Calculated properties

When Cs$_2$Na$_2$Mg$_4$As$_3$P in I4mm, tetragonal is calculated with MS2 (remark: doubtful: it includes the strain energy of another functional's geometry), the energy relative to the composition-weighted average of CsNaMg$_2$P$_2$ and CsNaMg$_2$As$_2$ in their P4mm forms is 6.441 meV/atom.